a shorted capacitor of wurtzite Al0.67Sc0.33N (0001) between Mo(110) electrodes, 10 cation planes thick, ordered alloy with zigzag chains of the rarer cation, bcc Mo strained to fit the film, abrupt single-domain model
functional: r2SCAN+rVV10
remark: the same calculation in HSE06 missed its lab check
electron SBH at the interface on the tail side of the polarization vector: 1.02 eV
electron injection barrier at the electrode to which the polarization points: 1.43 eV
p-type SBH (polarization away from the interface): 2.31 eV
hole barrier height for polarization directed toward the interface: 1.90 eV

non-crystalline Ga2O3, O atom (bonded to 4 Ga; 1.89 Å from the defect) at interstitial H (charge +1; as a hydroxyl; nearest metals Ga at 2.3 Å, Ga at 2.4 Å, Ga at 2.5 Å, Ga at 2.7 Å and Ga at 3.1 Å)
functional: r2SCAN
remark: not checked against measurements; a learned potential made the glass; without the cell's charged background, about 0.2 eV higher per unit of positive charge; with the core hole its sign may differ
O 1s binding energy shift without final-state effects, relative to the O average in the defect-free film: 0.13 eV
O 1s BE shift (initial state only, same atom, defective minus pristine): 0.28 eV

Pca2₁ Hf0.5Zr0.5O2 with 6.25% Lu on cation sites, compensated by vacancies on 1.56% of O sites, one Hf15Zr15Lu2O63 quasi-random supercell as a single-domain (001) film, equibiaxial strain of 0%, Voigt axes set with 1 on the long axis and 3 on the polarization vector counted from the fluorite structure
functional: r2SCAN+rVV10
remark: not checked against measurements
piezoelectric strain coefficient d33,f of a clamped thin film, normal to the film plane: -3.50 pm/V

bare Cu(111) surface, surface Cu atom (bonded to 9 Cu, and to S of the adsorbate; 0.1 Å above the adsorbate-free surface's top heavy atom; one of 3 alike) beside reacted COS (split into CO (on Cu) and S (on Cu)), coverage 1.14 × 10¹⁴ cm⁻²
functional: PBEsol ΔSCF on r2SCAN+rVV10 geometries
remark: its lab check passed, but had no case like this; other products may be lower
E_B(Cu 2p3/2) (E_F = 0, calibrated to one experimental line): 932.75 eV
XPS chemical shift of Cu 2p3/2 from the substrate component: -0.06 eV